At the r2SCAN+rVV10 level, the band of the N-C stretch of CH2 bonded to C and N (mixed with the N-C stretch of CH3 bonded to N; the higher in wavenumber of 2 such; 3 modes per cell) at the reacting site after the step N-H* + Hf(NEtMe)4 → N-Hf(NEtMe)3* + HNEtMe on β-Si3N4(0001) with 6.0 NH2/nm² and 6.0 NH/nm² (1.5 nm² per periodic cell) (remark: such values missed their lab check in r2SCAN+rVV10; the product may have lower forms) shows a harmonic vibrational frequency of the band's lowest mode of 1154 cm^-1, a harmonic frequency ω of the band's highest-frequency mode of 1165 cm^-1, a harmonic wavenumber ν̃ probed by a surface-normal electric field of 1165 cm^-1 and a harmonic wavenumber ν̃ probed by an in-plane electric field of 1157 cm^-1. At the r2SCAN+rVV10 level, the band of the antisymmetric C-H stretch of CH3 bonded to N (the higher in wavenumber of 2 such; 2 modes per cell) at the reacting site before the step O-H* + O-SiMe2(NMe2)* → (O)2SiMe2* + HNMe2 (earlier: SiMe2(NMe2)2 binds at O-H and loses NMe2 as HNMe2) on a-InGaZnO4 (6.9 OH/nm²) (1.2 nm² per periodic cell) (remark: such values missed their lab check in r2SCAN+rVV10; one small patch, and a learned potential made the glass) shows a harmonic vibrational frequency of the band's lowest mode of 3082 cm^-1 and a harmonic frequency ω of the band's highest-frequency mode of 3110 cm^-1. At the r2SCAN+rVV10 level, the band of the antisymmetric deformation of CH3 bonded to Si (4 modes per cell) at the reacting site after the step O-H* + SiMe3(OEt) → O-SiMe2(OEt)* + CH4 on amorphous SiO2 with 4.1 OH per nm² (1.5 nm² cell) (remark: such values missed their lab check in r2SCAN+rVV10; one small patch, and a learned potential made the glass; the product may have lower forms) shows a harmonic vibrational frequency of the band's lowest mode of 1431 cm^-1 and a harmonic frequency ω of the band's highest-frequency mode of 1449 cm^-1. According to r2SCAN+rVV10, the band of the bend of SiH bonded to three Si (2 modes per cell) beside the reacting site before the step Si2H6(g) → SiH3* + SiH3* (at two bonded surface atoms (bare Si and bare Ge)) on Si(110) slab with H atoms on the remaining surface sites (1.3 nm² per periodic cell) has a harmonic vibrational frequency of the band's lowest mode of 623 cm^-1 and a harmonic frequency ω of the band's highest-frequency mode of 632 cm^-1. At the r2SCAN+rVV10 level, the band of the antisymmetric Si-Cl stretch of Cl bonded to Si (2 modes per cell) at the reacting site after the step O-H* + Si2Cl6 → O-Si(SiCl3)Cl2* + HCl (SiCl3 = trichlorosilyl) on hydroxylated m-HfO2(-111) with 2.3 terminal and 2.3 bridging OH groups per nm² (1.3 nm² per periodic cell) (remark: such values missed their lab check in r2SCAN+rVV10; the product may have lower forms) shows a harmonic vibrational frequency of the band's lowest mode of 562 cm^-1 and a harmonic frequency ω of the band's highest-frequency mode of 575 cm^-1. At the r2SCAN+rVV10 level, the band of the bend of CH bonded to two C and Co (the 5th highest in wavenumber of 6 such; 2 modes per cell) at the reacting site after the step CoCp(CO)2 → Co(C5H5)(CO)* + CO* on bare (110)-oriented Mo (1.1 nm² per periodic cell) (remark: such values missed their lab check in r2SCAN+rVV10; the product may have lower forms) shows a harmonic vibrational frequency of the band's lowest mode of 906 cm^-1 and a harmonic frequency ω of the band's highest-frequency mode of 922 cm^-1.